| Formula | Space group | System | Functional | Remark | Result |
|---|---|---|---|---|---|
| Al4Mo | Cm, no. 8 | - | GAM | doubtful: this method may have relaxed the cell to another structure than the given one | DOS within ~0.4 eV of EF 0.383 states/eV per atom |
| In2Pt | Fm-3m, no. 225 | Cu incorporated on the In sublattice, site fraction 1/16 | DFT-HSE06 | - | DOS within ~0.4 eV of EF 0.339 states/eV per atom |
| Hf2NbS8Zr | Pm, no. 6 | neutral vacant S site (site 5 of 8), supercell of 24 atoms | HSE06+D3(BJ) | - | DOS within ~0.4 eV of EF 0.334 states/eV per atom |
| Ba2Cu4Zn5 | C2/m, no. 12 | Pt incorporated on the Cu sublattice (next to 2 Cu and 4 Zn), doped with 8.33% platinum | rev-vdW-DF2 | - | DOS within ~0.4 eV of EF 0.447 states/eV per atom |
| MgPt4ScSi2 | Amm2, no. 38 | neutral Pt-on-Si antisite (6-fold site), supercell of 24 atoms | DFT-r2SCAN | - | DOS within ~0.4 eV of EF 0.368 states/eV per atom |
| C5Ti3V2 | C2/m, no. 12 | - | rev-vdW-DF2 | - | DOS within ~0.4 eV of EF 0.356 states/eV per atom |
| Ba2O9V5 | P4/mmm, no. 123 | N incorporated on the O sublattice (site 4 of 4), site fraction 1/18 | r2SCAN+rVV10 | - | DOS within ~0.4 eV of EF 0.345 states/eV per atom |
| Ag3AuSc2 | P4mm, no. 99 | Zr incorporated on the Sc sublattice (next to 9 Ag and 1 Au), site fraction 1/8 | r2SCAN+SOC | - | DOS within ~0.4 eV of EF 0.369 states/eV per atom |
| InTiV | I4mm, no. 107 | - | DFT (LDA) | - | DOS within ~0.4 eV of EF 1.161 states/eV per atom; spin polarisation of the electronic states near the Fermi level -1.74 %; maximum site-projected spin moment 1.003 μB |
| Si3C | P-6m2 | P substituting for C, 1 in 8 | DFT-r2SCAN | - | DOS within ~0.4 eV of EF 0.125 states/eV per atom |
| Hf4S3Se4Te | P3m1, no. 156 | - | optB88-vdW | - | DOS within ~0.4 eV of EF 0.201 states/eV per atom |
| O5Sc6 | C2/m, no. 12 | - | BLYP | - | DOS within ~0.4 eV of EF 0.503 states/eV per atom |
| HfPt4Se10 | P-3m1, no. 164 | neutral Hf-on-Pt antisite (site 1 of 2), supercell of 45 atoms | SOGGA | - | DOS within ~0.4 eV of EF 0.245 states/eV per atom |
| Heusler Au2InZr | Fm-3m, no. 225 | neutral Au-on-Zr antisite, supercell of 32 atoms | DFT-HSE06 | - | DOS within ~0.4 eV of EF 0.292 states/eV per atom |
| CaCo2SiGe | I4mm | - | DFT-r2SCAN | - | DOS within ~0.4 eV of EF 0.440 states/eV per atom |
| CrOs6W | P-3m1, no. 164 | - | DFT-r2SCAN | - | DOS within ~0.4 eV of EF 0.774 states/eV per atom |